Simulation summary

[DFT-r2SCAN] InGaZnO4 in the amorphous phase, In atom (neighbours O at 2.15, 2.21, 2.22 and 2.25 Å; H at 2.09 Å; nearest metal Zn at 2.97 Å; 1.85 Å from the defect) with the most spin in its sphere at an O vacancy holding one H (charge 0; as H on metal; the missing O was bonded to 1 In, 1 Ga and 1 Zn; nearest metals In at 1.9 Å, Zn at 2.0 Å, Ga at 2.3 Å, In at 2.8 Å and In at 3.5 Å) (remark: not checked against measurements; a learned potential made the glass; it may ionize in a larger cell; this method's Ga and In couplings were 30 to 70% too small in two measured radicals; the isotropic part lacks core polarization; this form is never the stable one in HSE06): A_iso(¹¹⁵In) = 3255 MHz, ¹¹⁵In hyperfine coupling tensor principal component (smallest in magnitude) = 3201 MHz, ¹¹⁵In hyperfine coupling tensor principal component (intermediate in magnitude) = 3205 MHz, ¹¹⁵In hyperfine coupling tensor principal component (largest in magnitude) = 3357 MHz